SevenNet-0 (machine-learned potential) predicts that the (110) face of Ti4Al5 in I4/mmm (12.2 Å film) has a surface energy of 1.63 J/m2.
mBEEF predicts that the (110) face of MgNi2Al in Fm-3m (8.3 Å film) has a density of states within about 0.2 eV of the Fermi level of 0.477 states/eV per atom.
HSE06 predicts that the (010) face of Ca3Zn4 in Immm (4.4 Å film) has a work function of 2.98 eV.
HSE06 predicts that the (110) face of Ti5Ru4Rh in P4/mmm (6.5 Å film) has a theoretical band gap of 0.00 eV.
AM05 predicts that ordered K2Na0.5Li0.5BP2 in Cm has a volume of 25.9 Å³/atom.
PBEsol predicts that an As_N center (site 3 of 4) in Ga3N2P in Cm (1 in 12) has a theoretical gap between filled and empty levels of 0.149 eV.
r²SCAN+rVV10 gives a Sc_Al^{×} center in ScPt3Al2 in P6_3/mmc (48-atom cell) a density of states within about 0.4 eV of the Fermi level of 0.263 states/eV per atom.
r²SCAN50 gives a neutral Se vacancy (next to 2 Ba, 1 Ca and 3 Sr) in BaSr2CaSe4 in P2/m (32-atom cell) a theoretical widest gap near the Fermi level of 2.731 eV, a theoretical gap between filled and empty levels of 2.505 eV, a net spin moment of the cell of 0.000 μB and a largest spin moment on one atom of 0.041 μB.
HSE06 predicts that the (100) face of Ta6CrRu in I4/mmm (6.7 Å film) has a theoretical band gap of 0.00 eV.
vdW-DF3-opt1 predicts that an Ar_i^{×} center in BaIrAlO6 in P312 (54-atom cell, from the pure elements) (remark: doubtful: it includes the strain energy of another functional's geometry) has a defect formation energy of 1.64 eV.
MACE-MPA-0 (machine-learned potential) gives Ti2TaMoPt4Al8 in Fmm2 an energy of formation of -0.51 eV/atom.
r2SCAN predicts that the (100) surface of Ag2CuSnSe4 in I-42m (11.4 Å film) has a surface energy of 0.54 J/m2.